MnRhPtIn (I-4m2) / r2SCAN / principal component of the electric field gradient at the manganese site -1.51 ×10²¹ V/m² / asymmetry parameter of the electric field gradient at Mn 0.00 / Mn quadrupolar coupling magnitude 12.1 MHz / highest nuclear quadrupole resonance frequency of manganese 3.62 MHz / principal component of the electric field gradient at the rhodium site 4.51 ×10²¹ V/m² / asymmetry parameter of the electric field gradient at Rh 0.00
BaSn(PO4)2 (P-3) / r2SCAN / principal component of the electric field gradient at the phosphorus site -2.75 ×10²¹ V/m² / asymmetry parameter of the electric field gradient at P 0.00
Ba3Bi2F (Cmcm) / r2SCAN+rVV10 / principal component of the electric field gradient at the fluorine site -0.48 ×10²¹ V/m² / asymmetry parameter of the electric field gradient at F 0.73
CaPb3S4 (Cmmm) / r2SCAN+rVV10 / principal component of the electric field gradient at the calcium site 0.21 ×10²¹ V/m² / asymmetry parameter of the electric field gradient at Ca 0.60 / Ca quadrupolar coupling magnitude 0.212 MHz / highest nuclear quadrupole resonance frequency of calcium 0.044 MHz